r2SCAN+U and HSE06 predicts that monoclinic La2NiGaO6 [P2_1/c] has a highest polar longitudinal frequency of 682 cm-1.

DFT (r2SCAN) gives tetragonal BiCuOSe [P4/nmm] a highest polar longitudinal frequency of 494 cm-1.

r2SCAN+U and HSE06 predicts that Ba2CoTeO6 [Fm-3m] has a highest polar longitudinal frequency of 696 cm-1.

DFT (r2SCAN) predicts that GaBF4 [Pnma] has a highest polar longitudinal frequency of 1153 cm-1.

PBEsol+U predicts that triclinic MnFeTi2O6 [P1] has a highest polar longitudinal frequency of 739 cm-1.

DFT (r2SCAN) predicts that monoclinic Nd2Si2O7 [P2_1/c] has a highest polar longitudinal frequency of 1050 cm-1.

DFT (r2SCAN) gives trigonal SnGeSiO6 [P312] a highest polar longitudinal frequency of 852 cm-1.

DFT (r2SCAN) predicts that orthorhombic BeSiN2 [Pna2_1] has a highest polar longitudinal frequency of 1105 cm-1.

r2SCAN and PBEsol+U predicts that orthorhombic MgMn2Se3 [Immm] has a highest polar longitudinal frequency of 269 cm-1.

r2SCAN and r2SCAN+rVV10 gives rhombohedral SnGeTe2 [R3m] a highest polar longitudinal frequency of 186 cm-1.

DFT (r2SCAN) predicts that tetragonal Mg6CdZnO8 [P4/mmm] has a highest polar longitudinal frequency of 686 cm-1.

DFT (r2SCAN) predicts that Rb2PdF6 [Fm-3m] has a highest polar longitudinal frequency of 628 cm-1.

r2SCAN+U gives rhombohedral ZnNi3O7 [R-3] a highest polar longitudinal frequency of 725 cm-1.

PBEsol+U gives monoclinic SrLa2IrO6 [P2_1/c] a highest polar longitudinal frequency of 631 cm-1.

DFT (r2SCAN) predicts that monoclinic Dy2W3O12 [C2/c] has a highest polar longitudinal frequency of 975 cm-1.

r2SCAN and HSE06 gives monoclinic Y4MnS7 [Cm] a highest polar longitudinal frequency of 355 cm-1.

DFT (r2SCAN) predicts that tetragonal Bi2Cu2O2TeSe [P4mm] has a highest polar longitudinal frequency of 473 cm-1.

r2SCAN and HSE06 gives monoclinic Ca2LaRuO6 [Pc] a highest polar longitudinal frequency of 710 cm-1.

DFT (r2SCAN) predicts that CdP2 [Pna21] has a highest polar longitudinal frequency of 465 cm-1.

r2SCAN and HSE06 gives GdAlO3 [R-3c] a highest polar longitudinal frequency of 776 cm-1.

DFT (r2SCAN) gives tetragonal CuAlGeS4 [I-4] a highest polar longitudinal frequency of 468 cm-1.

DFT (r2SCAN) gives monoclinic K2NaCo(CN)6 [P2_1/c] a highest polar longitudinal frequency of 2184 cm-1.

DFT (r2SCAN) predicts that monoclinic KNdPdO3 [C2/m] has a highest polar longitudinal frequency of 725 cm-1.

r2SCAN+U and HSE06 gives tetragonal CrF3 [P4/mbm] a highest polar longitudinal frequency of 748 cm-1.

r2SCAN and HSE06 predicts that monoclinic Gd2Ge2O7 [C2/m] has a highest polar longitudinal frequency of 989 cm-1.

DFT (r2SCAN) gives rhombohedral Ti2FeNiSb2 [R3m] a highest polar longitudinal frequency of 338 cm-1.

r2SCAN and r2SCAN+rVV10 gives orthorhombic SrGa2Te4 [Cccm] a highest polar longitudinal frequency of 224 cm-1.

r2SCAN+U and HSE06 predicts that orthorhombic Ag2FeF5 [Immm] has a highest polar longitudinal frequency of 579 cm-1.

DFT (r2SCAN) predicts that wurtsalt ZnZrN2 [P3m1] has a highest polar longitudinal frequency of 735 cm-1.

r2SCAN and HSE06 gives rhombohedral Ca3IrO6 [R-3] a highest polar longitudinal frequency of 722 cm-1.

r2SCAN and r2SCAN+rVV10 predicts that orthorhombic Ba2BiAlTe5 [Cmc2_1] has a highest polar longitudinal frequency of 342 cm-1.

r2SCAN and r2SCAN+rVV10 predicts that triclinic BaAg2TiSe3S [P1] has a highest polar longitudinal frequency of 444 cm-1.